Computed values

HISS run on substitutional nitrogen (N_O) with additional fluorine near the a-Al2O3/a-InGaZnO4 heterointerface, d_int = 0.2 Å (in a-InGaZnO4, from interface #1) (remark: one site in one model; shallow levels aren't counted; includes a wider rearrangement of the stack; its depth differs with its charge) finished: stable charge with the Fermi level at the VBM of amorphous InGaZnO4 = 4 e, stable charge with the Fermi level at the CBM of amorphous InGaZnO4 = -2 e
DFT-r2SCAN run on V_O–H complex near the a-SiO2/a-InGaZnO4 interface, model 2, d_int = 0.5 Å (in a-InGaZnO4, from interface #2) (remark: one site in one model; shallow levels aren't counted; the passivant doesn't stay bonded at the defect; includes a wider rearrangement of the stack) finished: stable charge with the Fermi level at the VBM of amorphous InGaZnO4 = 3 e, stable charge with the Fermi level at the CBM of amorphous InGaZnO4 = 1 e